formula	symmetry	system	theory	remark	surface energy [J/m2]
La<sub>3</sub>AlN	P6<sub>3</sub>/mmc	(10-13) surface plane	r2SCAN	-	0.94
V<sub>5</sub>W<sub>3</sub>Re<sub>10</sub>Al<sub>2</sub>	I4/mmm	(107) surface plane	r2SCAN	-	3.65
CaAg<sub>3</sub>HfTa<sub>3</sub>O<sub>12</sub>	R3c	(11-20) surface plane	r2SCAN	-	2.17
Ag8Al7MoF32	P-1	(221) surface	r2SCAN	-	0.52
Ti2Ru4SnSi	P4/mmm	(312) surface	r2SCAN	-	2.67
chalcopyrite magnesium germanium diarsenide	-	(110) surface plane	r2SCAN	-	0.67
BaReO<sub>3</sub>	P6<sub>3</sub>/mmc	(10-11) surface plane	r2SCAN	may be polar	1.22
YAl<sub>2</sub>Si<sub>2</sub>	P-3m1	(01-11) surface plane	r2SCAN	-	0.86
Li4Sc3Zr7Ir8Cu3Sn6Sb4	P2	(10-1) surface	r2SCAN	-	1.56
Y6HfTcSi8O28	P1	(1-10) surface	r2SCAN	-	1.08
Ba<sub>3</sub>Bi<sub>2</sub>Zn<sub>2</sub>Sc<sub>2</sub>O<sub>5</sub>	I4/mmm	(101) surface plane	r2SCAN	-	0.65
ThRu<sub>2</sub>Ga<sub>2</sub>	Fddd	(010) surface plane	r2SCAN	-	1.48
Cu4ZnGa2GeS8	P-42m	(102) surface	r2SCAN+rVV10	may be polar	0.73
In4Al5Sb9	I-4m2	(100) surface	r2SCAN+rVV10	-	0.67
MgSnBi2(110) surface	I-42d	-	r2SCAN+rVV10	-	0.49
OsSi<sub>2</sub>P<sub>4</sub>	Cc	(001) surface plane	r2SCAN	may be polar	1.39
Mn2AlO6	Pbcn	(130) surface	r2SCAN	-	1.16
strontium tetrafluoroberyllate (SrBeF<sub>4</sub>)	P2<sub>1</sub>/c	(110) surface plane	r2SCAN	-	0.50
CuZn2Al3O8	R-3m	(01-15) surface	r2SCAN	may be polar	1.72
BaCu<sub>4</sub>Si	P-6m2	(11-21) surface plane	r2SCAN	-	0.72
HoScOs<sub>4</sub>	P6<sub>3</sub>mc	(10-10) surface plane	r2SCAN	-	2.47
RbSrAu<sub>3</sub>	Cmcm	(010) surface plane	r2SCAN	-	0.09
Ta<sub>2</sub>ReZn	Fm-3m	(211) surface plane	PBEsol	-	2.31
Cu<sub>5</sub>Zn<sub>8</sub>	I-43m	(110) surface plane	r2SCAN	-	1.35